Simulation summary

Compound; Space group; Case; Theory; Remark; Result
orthorhombic Mg1 O2 Zn1; Pmc21; Ta_Mg defect, ordered alloy; DFT (r2SCAN); this charge state isn't settled; "distance from the Ta atom to its nearest neighbour, O (charge +2) 1.93 Å; displacement of the Ta atom from the lattice site (charge +2) 0.12 Å"
wurtzite beryllium oxide; P63mc; Ta_i defect; DFT (r2SCAN); "the guest may have taken a host atom's site; this charge state isn't settled"; "distance from the Ta atom to its nearest neighbour, O (charge +4) 1.87 Å; distance from the Ta atom to its nearest neighbour, O (charge +3) 1.91 Å; distance from the Ta atom to its nearest neighbour, O (charge +1) 1.97 Å"